Q: What does r2SCAN+rVV10 give for the reaction Si2H6(g) → SiH3* + SiH3* (dissociative adsorption) at two bonded surface atoms (bare Ge and bare Ge) on otherwise H-terminated Ge(110) (1.36 nm² cell)?
A: The length of the new Si-Ge bond in the product (shorter of two) is 2.39 Å and the length of the new Si-Ge bond in the product (longer of two) is 2.40 Å.